At the transition-state theory on r2SCAN+rVV10 (no better than guessing on published processes) level, the initial uptake of SiH3(NSi2H6) with no inhibitor on clean TiN(100) vs. amorphous Si3N4 (4.3 NH2/nm², 4.3 NH/nm²) (10 Pa precursor partial pressure) (remark: this method missed its lab check on sticking probabilities; first steps on ideal surfaces, not a film's selectivity; one patch of a glass that a learned potential made; the slab has a lower form; this approach missed its lab check on selectivity; uptake on Si3N4 may be too low; uptake on TiN(100) may be too high) shows a log₁₀ of the uptake-rate ratio of TiN(100) to Si3N4 at 150 °C of 9.0, a log₁₀ of the uptake-rate ratio of TiN(100) to Si3N4 at 250 °C of 8.3 and a log₁₀ of the uptake-rate ratio of TiN(100) to Si3N4 at 350 °C of 7.7.